Calculated properties

SiF3CH3* on NiSi(010) (Ni/Si termination, cell with b < a < c) was studied in detailed balance with unit sticking on rev-vdW-DF2 (remark: this method missed its lab check on binding energies), where its log10 of the desorption rate constant in s⁻¹ at 200 °C equals 13.0, its log10 of the desorption rate constant in s⁻¹ at 300 °C equals 13.4 and its log10 of the desorption rate constant in s⁻¹ at 400 °C equals 13.5.

Within PBE0-D3(BJ)//ωB97X-D3(BJ), the gas-phase dissociative electron attachment e⁻ + AsH(NEt2)2 → As(NEt2)2⁻ + H (remark: not checked against measurements) is found to have a thermochemical threshold at 0 K of 1.93 eV.

Ru(CH3)Cp(CO)2 adsorbed on Ru(0001) precovered with 1.9 (Cp) per nm² (1.59 nm² cell) was studied in rev-vdW-DF2, where its shortest adsorbate-surface Ru-Ru bond length equals 2.82 Å, its nearest surface Ru distance from adsorbate C equals 2.09 Å, its nearest surface Ru distance from adsorbate O equals 2.14 Å, its longest Ru–C bond in the adsorbed species equals 2.36 Å, its length of the longest C-C bond within the adsorbed species equals 1.45 Å and its longest C–O bond in the adsorbed species equals 1.27 Å.

Within G0W0@ωB97X-D3(BJ)//ωB97X-D3(BJ), gaseous Nb(OEt)5 (name: pentaethoxoniobium) (remark: not checked against measurements) is found to have an electron binding energy of occupied level 19, numbered downward from the highest with degenerate levels taken together of 19.8 eV, an electron binding energy of occupied level 20, numbered downward from the highest with degenerate levels taken together of 20.0 eV, an electron binding energy of occupied level 21, numbered downward from the highest with degenerate levels taken together of 23.7 eV, an electron binding energy of occupied level 22, numbered downward from the highest with degenerate levels taken together of 29.6 eV and an electron binding energy of occupied level 23, numbered downward from the highest with degenerate levels taken together of 30.1 eV.